Computed values

crystal  symmetry  method  Ta-site bond length averaged over the 9 nearest neighbours [angstrom]
tantalum diantimonide (TaSb2)  C2/m, no. 12  DFT-r2SCAN  2.935